Computed values

tetragonal TaAg2Cu3 in P4mm (at 16 GPa) was studied in r²SCAN+D3(BJ)-ATM, where its N(E) within ~0.2 eV of E_F equals 0.463 states/eV per atom. Within HSE06, orthorhombic NbMo2Al in Ama2 (same cell size and shape as WMo2Al) is found to have a N(E) within ~0.2 eV of E_F of 0.486 states/eV per atom. Within AM05, Y2Ni2Te in P-6m2 (-2% biaxial strain in the (0001) plane) is found to have a N(E) within ~0.2 eV of E_F of 1.129 states/eV per atom. PbSc2RuO6 in R3 was studied in LDA+SOC, where its N(E) within ~0.2 eV of E_F equals 0.495 states/eV per atom, its max. atomic spin moment m_s equals 1.346 μ_B and its largest orbital moment magnitude on any atom equals 0.090 μ_B. CuAu2InSb2 in P-4m2 was studied in HSE06, where its N(E) within ~0.2 eV of E_F equals 0.244 states/eV per atom. AlB2-type ZrB2 in P6/mmm was studied in r2SCAN, where its N(E) within ~0.2 eV of E_F equals 0.098 states/eV per atom. Within r²SCAN+rVV10, orthorhombic NbNi3 in Pmmn (uniaxial ε_[010] = +2%, ε_⊥ = 0) is found to have a N(E) within ~0.2 eV of E_F of 0.647 states/eV per atom, an energy relative to the unstrained structure of 5.654 meV per atom and an axial stress under uniaxial loading (tensile positive) of 7.348 GPa. orthorhombic Ru2CuAl in Pmmm (same cell size and shape as Pt2CuAl) was studied in LDA, where its N(E) within ~0.2 eV of E_F equals 1.384 states/eV per atom and its mean magnitude of the group velocity on the Fermi surface equals 3.005 10⁵ m/s.